Calculated properties

We ran HSE06 on r2SCAN geometries on a Ga atom (bonded to 4 O; 3.00 Å from the defect) at an O vacancy holding one H (charge -1; as H on metal; the missing O was bonded to 4 In; nearest metals In at 1.7 Å, In at 1.8 Å, In at 2.2 Å, In at 2.4 Å and Zn at 3.2 Å) in a-InGaZnO (In:Ga:Zn = 5:1:3) (remark: such values missed their lab check; a learned potential made the glass; it may ionize in a larger cell; metals trap two of the electrons, and in HSE06 such forms are almost never as stable as charge +1; the sign means little, as η is near 1) and found that its ⁷¹Ga NMR quadrupolar coupling parameter C_Q is -11.5 MHz.

When a Ga atom (bonded to 4 O; 2.99 Å from the defect) at an O vacancy holding one H (charge -1; as H on metal; the missing O was bonded to 3 In; nearest metals In at 1.8 Å, In at 2.3 Å, In at 2.5 Å, Zn at 2.9 Å and Ga at 3.0 Å) in a-InGaZnO (In:Ga:Zn = 2:3:1) is calculated with LAK on r2SCAN geometries (remark: such values missed their lab check; a learned potential made the glass; metals trap two of the electrons, and in HSE06 such forms are almost never as stable as charge +1), the ⁷¹Ga NMR quadrupolar coupling parameter C_Q is 17.7 MHz.

We ran r2SCAN with semicore states on a Ga atom (bonded to 5 O at 1.86 to 2.09 Å) in amorphous Ga-Zn mixed oxide with a molar Ga-to-Zn ratio of 2:1 (pristine, quenched model 6) (remark: such values missed their lab check; a learned potential made the glass) and found that its ⁷¹Ga NMR quadrupolar coupling parameter C_Q is 23.7 MHz.

We ran HSE06 on r2SCAN geometries on a Ga atom (bonded to 4 O; to 5 O without the defect; 2.75 Å from the defect) at an O vacancy with one H 3.7 Å away (charge -1; as H on metal; the missing O was bonded to 1 In, 1 Ga and 2 Zn; the metals nearest to the vacant site are Ga at 1.2 Å, Ga at 1.7 Å, Ga at 2.8 Å, Zn at 3.0 Å and In at 3.3 Å) in amorphous InGaZnO4 (cooled at 3 K/ps) (remark: such values missed their lab check; a learned potential made the glass; it may ionize in a larger cell; metals trap two of the electrons, and in HSE06 such forms are almost never as stable as charge +1) and found that its ⁷¹Ga NMR quadrupolar coupling parameter C_Q is 14.8 MHz.

When a Ga atom (bonded to 5 O at 1.89 to 2.08 Å) in a-InGaZnO (In:Ga:Zn = 1:3:2) (pristine, quenched model 8) is calculated with LAK on r2SCAN geometries (remark: such values missed their lab check; a learned potential made the glass), the ⁷¹Ga NMR quadrupolar coupling parameter C_Q is 11.1 MHz.

We ran r2SCAN on a Ga atom (neighbours O at 1.81, 1.83 and 1.85 Å; H at 1.67 Å; nearest metal Ga at 2.83 Å; 1.67 Å from the defect) at an O vacancy holding two H (charge +2; as one H on metal and a hydroxyl; the missing O was bonded to 3 Ga; nearest metals Ga at 1.8 Å, Ga at 1.8 Å, Ga at 2.5 Å, Ga at 3.3 Å and Ga at 3.4 Å) in amorphous Ga-Zn mixed oxide with a molar Ga-to-Zn ratio of 5:1 (remark: such values missed their lab check; a learned potential made the glass) and found that its ⁷¹Ga NMR quadrupolar coupling parameter C_Q is -15.6 MHz and its electric field gradient asymmetry parameter is 0.11.

We ran r2SCAN on a Ga atom (bonded to 4 O; to 5 O without the defect; 2.11 Å from the defect) at an O vacancy (charge 0; the missing O was bonded to 3 Ga; nearest metals Ga at 1.6 Å, Ga at 2.0 Å, Ga at 2.1 Å, In at 3.3 Å and Ga at 3.4 Å) in amorphous In-Ga mixed oxide with a molar In-to-Ga ratio of 1:2 (remark: such values missed their lab check; a learned potential made the glass; includes a lasting rearrangement of the glass) and found that its ⁷¹Ga NMR quadrupolar coupling parameter C_Q is -23.3 MHz and its electric field gradient asymmetry parameter is 0.39.

When a Ga atom (bonded to 4 O at 1.82 to 1.89 Å) in a-InGaZnO (In:Ga:Zn = 4:1:1) (pristine, quenched model 6) is calculated with r2SCAN with semicore states (remark: such values missed their lab check; a learned potential made the glass), the ⁷¹Ga NMR quadrupolar coupling parameter C_Q is -12.4 MHz.

We ran LAK on r2SCAN geometries on a Ga atom (bonded to 4 O; 3.63 Å from the defect) at an O vacancy holding one H (charge -1; as H on metal; the missing O was bonded to 2 In, 1 Ga and 1 Zn; nearest metals Ga at 1.6 Å, In at 2.1 Å, In at 2.2 Å, Zn at 2.9 Å and Zn at 3.0 Å) in a-InGaZnO (In:Ga:Zn = 3:2:1) (remark: such values missed their lab check; a learned potential made the glass; it may ionize in a larger cell; metals trap two of the electrons, and in HSE06 such forms are almost never as stable as charge +1) and found that its ⁷¹Ga NMR quadrupolar coupling parameter C_Q is -10.4 MHz.

When a Ga atom (bonded to 4 O; 2.52 Å from the defect) at interstitial H (charge +1; as a hydroxyl; nearest metals Ga at 2.5 Å, In at 2.6 Å, Ga at 2.6 Å, In at 2.6 Å and Ga at 2.7 Å) in amorphous In-Ga mixed oxide with a molar In-to-Ga ratio of 1:5 is calculated with HSE06 on r2SCAN geometries (remark: such values missed their lab check; a learned potential made the glass), the ⁷¹Ga NMR quadrupolar coupling parameter C_Q is 23.0 MHz.

We ran r2SCAN on a Ga atom (bonded to 4 O; 3.52 Å from the defect) at an O vacancy (charge +2; the missing O was bonded to 1 Ga and 2 Zn; nearest metals Ga at 2.2 Å, Zn at 2.4 Å, Zn at 2.6 Å, Ga at 3.2 Å and Ga at 3.5 Å) in a-InGaZnO (In:Ga:Zn = 1:4:1) (remark: such values missed their lab check; a learned potential made the glass; includes a lasting rearrangement of the glass) and found that its ⁷¹Ga NMR quadrupolar coupling parameter C_Q is -18.8 MHz and its electric field gradient asymmetry parameter is 0.51.

When a Ga atom (bonded to 4 O at 1.81 to 1.86 Å) in amorphous Ga-Zn mixed oxide with a molar Ga-to-Zn ratio of 1:2 (pristine, quenched model 4) is calculated with r2SCAN with semicore states (remark: such values missed their lab check; a learned potential made the glass), the ⁷¹Ga NMR quadrupolar coupling parameter C_Q is 13.5 MHz.

When a Ga atom (bonded to 4 O; 3.77 Å from the defect) at an O vacancy (charge 0; the missing O was bonded to 2 In and 1 Ga; nearest metals Zn at 1.5 Å, Ga at 1.8 Å, In at 2.2 Å, In at 2.4 Å and In at 3.7 Å) in a-InGaZnO (In:Ga:Zn = 1:2:1) is calculated with LAK on r2SCAN geometries (remark: such values missed their lab check; a learned potential made the glass; the sign means little, as η is near 1), the ⁷¹Ga NMR quadrupolar coupling parameter C_Q is -10.8 MHz.

When a Ga atom (bonded to 5 O; 3.23 Å from the defect) at an O vacancy with one H 3.6 Å away (charge -1; as H on metal; the missing O was bonded to 3 In and 1 Ga; the metals nearest to the vacant site are Zn at 1.5 Å, Ga at 1.6 Å, In at 2.5 Å, Zn at 2.8 Å and Zn at 3.5 Å) in amorphous In-Ga-Zn oxide (In:Ga:Zn = 3:1:2) is calculated with LAK on r2SCAN geometries (remark: such values missed their lab check; a learned potential made the glass; it may ionize in a larger cell; metals trap two of the electrons, and in HSE06 such forms are almost never as stable as charge +1), the ⁷¹Ga NMR quadrupolar coupling parameter C_Q is 25.8 MHz.

We ran r2SCAN on a Ga atom (bonded to 5 O; 3.47 Å from the defect) at an O vacancy (charge 0; the missing O was bonded to 3 In and 1 Ga; nearest metals Ga at 1.5 Å, In at 2.0 Å, In at 2.4 Å, In at 2.5 Å and Ga at 3.5 Å) in amorphous In-Ga oxide (In:Ga = 1:1) (remark: such values missed their lab check; a learned potential made the glass) and found that its ⁷¹Ga NMR quadrupolar coupling parameter C_Q is -11.4 MHz and its electric field gradient asymmetry parameter is 0.63.

We ran LAK on r2SCAN geometries on a Ga atom (bonded to 5 O at 1.88 to 1.99 Å) in amorphous In-Ga oxide (In:Ga = 3:1) (defect-free, quenched sample 8) (remark: such values missed their lab check; a learned potential made the glass; the sign means little, as η is near 1) and found that its ⁷¹Ga NMR quadrupolar coupling parameter C_Q is 14.1 MHz.

When a Ga atom (bonded to 4 O; 3.48 Å from the defect) at an O vacancy holding two H (charge +2; as one H on metal and a hydroxyl; the missing O was bonded to 3 Ga; nearest metals Ga at 1.7 Å, Ga at 2.1 Å, Ga at 2.9 Å, Ga at 3.3 Å and Ga at 3.4 Å) in Ga$_2$O$_3$ (amorphous) is calculated with LAK on r2SCAN geometries (remark: such values missed their lab check; a learned potential made the glass), the ⁷¹Ga NMR quadrupolar coupling parameter C_Q is 26.1 MHz.

We ran HSE06 on r2SCAN geometries on a Ga atom (with a share of the trapped electrons; neighbours O at 1.87, 1.90 and 1.93 Å; nearest metal Ga at 2.71 Å; 1.58 Å from the defect) at an O vacancy (charge 0; the missing O was bonded to 2 Ga and 1 Zn; nearest metals Ga at 1.2 Å, Ga at 1.6 Å, Zn at 2.1 Å, Zn at 2.8 Å and Ga at 3.2 Å) in amorphous Ga-Zn oxide (Ga:Zn = 1:1) (remark: such values missed their lab check; a learned potential made the glass) and found that its ⁷¹Ga NMR quadrupolar coupling parameter C_Q is -13.4 MHz and its electric field gradient asymmetry parameter is 0.86.

When a Ga atom (bonded to 4 O; 2.84 Å from the defect) at interstitial H (charge +1; as a hydroxyl; nearest metals Ga at 2.5 Å, In at 2.5 Å, Ga at 2.8 Å, Zn at 2.9 Å and In at 2.9 Å) in a-InGaZnO (In:Ga:Zn = 2:1:3) is calculated with r2SCAN (remark: such values missed their lab check; a learned potential made the glass), the ⁷¹Ga NMR quadrupolar coupling parameter C_Q is -11.7 MHz and the electric field gradient asymmetry parameter is 0.64.